Simulation summary

We ran r2SCAN meta-GGA on monoclinic Mg2Rh3Ga2 [C2/m] and found that its unscreened plasma energy of free electrons is 4.86 eV, its least unscreened plasma energy over polarisations is 4.06 eV, its lowest plasmon is 16.97 eV, its plasmonic quality −ε1/ε2 at 633 nm is 0.14, its sunlight absorbed by an opaque piece is 41 % and its daylight through a 10 nm film is 28 %.
We ran r2SCAN meta-GGA on CaZn11Si [C2/m] and found that its unscreened plasma energy of free electrons is 5.61 eV, its least unscreened plasma energy over polarisations is 5.02 eV, its lowest plasmon is 12.65 eV, its plasmonic quality −ε1/ε2 at 633 nm is 0.55, its sunlight absorbed by an opaque piece is 24 % and its daylight through a 10 nm film is 11 %.
When cubic ordered Hf0.5Ti0.5Fe [Fm-3m] is calculated with r2SCAN meta-GGA, the unscreened plasma energy of free electrons is 2.88 eV, the lowest plasmon is 10.71 eV, the sunlight absorbed by an opaque piece is 46 %, the daylight through a 10 nm film is 14 % and the mean interband ε2 from 800 to 2500 nm is 22.
We ran r2SCAN meta-GGA on tetragonal LaNiPtSn2 [P4/nmm] and found that its unscreened plasma energy of free electrons is 4.64 eV, its least unscreened plasma energy over polarisations is 4.13 eV, its lowest plasmon is 13.11 eV, its plasmonic quality −ε1/ε2 at 633 nm is 0.28, its sunlight absorbed by an opaque piece is 44 % and its daylight through a 10 nm film is 37 %.
When TaCoZn2 [P4mm] is calculated with r2SCAN meta-GGA, the unscreened plasma energy of free electrons is 4.59 eV, the least unscreened plasma energy over polarisations is 3.99 eV, the lowest plasmon is 16.04 eV, the sunlight absorbed by an opaque piece is 44 %, the daylight through a 10 nm film is 26 % and the width of hyperbolic range is 0.00 eV.
We ran r2SCAN meta-GGA on tetragonal Sc2TiNi9 [P4/mmm] and found that its unscreened plasma energy of free electrons is 3.36 eV, its lowest plasmon is 10.96 eV, its sunlight absorbed by an opaque piece is 40 %, its daylight through a 10 nm film is 12 %, its width of hyperbolic range is 0.00 eV and its mean interband ε2 from 800 to 2500 nm is 25.
We ran r2SCAN meta-GGA on orthorhombic CePd3In2 [Pnma] and found that its unscreened plasma energy of free electrons is 2.89 eV, its least unscreened plasma energy over polarisations is 2.04 eV, its lowest plasmon is 11.38 eV, its plasmonic quality −ε1/ε2 at 633 nm is 0.06, its sunlight absorbed by an opaque piece is 42 % and its daylight through a 10 nm film is 30 %.
We ran r2SCAN meta-GGA on trigonal ordered Cs0.5Rb0.5AuHg [P-3m1] and found that its unscreened plasma energy of free electrons is 3.81 eV, its least unscreened plasma energy over polarisations is 2.54 eV, its lowest plasmon is 1.49 eV, its width of clear window above plasmon is 0.08 eV, its sunlight absorbed by an opaque piece is 58 % and its daylight through a 10 nm film is 48 %.